Task: estimate the v2-sregTM result for the Au_Hg defect (4-fold site) in Rb₅Hg₁₉ in No. 87 (1/19 substitution).
Answer: density of electronic states g(E) within roughly 0.4 eV on either side of the Fermi level 0.352 states/eV per atom

Task: estimate the LDA result for Mg₆ZnO₇ in No. 139 (remark: doubtful: it includes the strain energy of another functional's geometry).
Answer: enthalpy of formation -2.96 eV per atom